Simulation summary

crystal; symmetry; system; functional; remark; result
magnesia; -; Li–Na defect pair (Li_Mg–Na_Mg), charge -1, spin 1/2, about Cs symmetry, nucleus: Mg with 6 O at 2.03 to 2.14 Å, 2.03 Å from the atom with the most spin; HSE; "HSE06, which gave the structure, may spread the hole too far; the isotropic part lacks core polarization"; "²⁵Mg isotropic hyperfine coupling constant 4.07 MHz; ²⁵Mg axial hyperfine parameter b (A∥ = a + 2b) -0.47 MHz"
AlCl₃(ads) on (Al,Sc)-terminated Al₃Sc(111) with N(CH₃)₂(ads) already present at 4.3 nm⁻²; -; A = 1.16 nm²; RPBE//rev-vdW-DF2; "the same calculation in rev-vdW-DF2 missed its lab check on clean surfaces; the layer rearranges into a higher form than its reference, and a lower one may exist"; E_ads (negative if bound) 0.25 eV
hafnium orthosilicate; I4₁/amd; P–vacancy defect pair (P_Si–V_Hf), charge -3, atom: O with 1 P at 1.50 Å and 1 Hf at 2.09 Å, 1.5 Å from the defect; PBEsol ΔSCF on r²SCAN geometries; such values missed their lab check; O 1s core-level binding energy shift from the defect-free crystal -0.58 eV
gaseous InBr; -; name: indium monobromide; binary-encounter-Bethe (BEB) theory on Hartree-Fock orbitals with an ωB97M-V threshold; this method missed its lab check; maximum total electron-impact ionization cross section 8.59 Å²
amorphous Ga-Zn mixed oxide with a molar Ga-to-Zn ratio of 1:5; -; "Zn atom (bonded to 3 O; 3.92 Å from the defect) at an O vacancy (charge 0; the missing O was bonded to 1 Ga and 3 Zn; nearest metals Zn at 1.6 Å, Ga at 1.6 Å, Zn at 2.4 Å, Zn at 2.4 Å and Ga at 3.2 Å)"; LAK on r²SCAN geometries; "such values missed their lab check; a learned potential made the glass"; ⁶⁷Zn NMR quadrupolar coupling parameter C_Q 58.8 MHz
tetragonal BaTiO3; P4mm; Nb on Ba's site; HSE; "the perfect host is probably unstable at 0 K; a further charge may be stable"; "maximum stable charge state 3 e; minimum stable charge q_min 0.00 e"
sapphire (aluminium oxide); -; C–Zr defect pair (C_Al–Zr_Al), charge +2, atom: Zr with 6 O at 2.03 to 2.07 Å, part of the defect; HSE06 ΔSCF on r²SCAN geometries; such values missed their lab check, which had only other elements; ΔE_B(Zr 3d) relative to Zr_Al (q = +1) -0.42 eV
elemental silicon; -; Pt–Te defect pair (Pt_Si–Te_Si), net spin moment: 0 μB for charge +2, 1 μB for charge +1; HISS + one-dimensional multiphonon theory with HSE06 coupling; such values missed their lab check badly, and real capture can be far faster; hole capture cross section by direct multiphonon emission at 300 K for the defect in charge state +1 1.2e-16 cm²